DFT results

According to GGA-PBEsol, Pd₃CoPtNi₅ [Pm, monoclinic] has a mean distance d_avg of the 12 nearest atoms from the Pd site of 2.608 angstrom.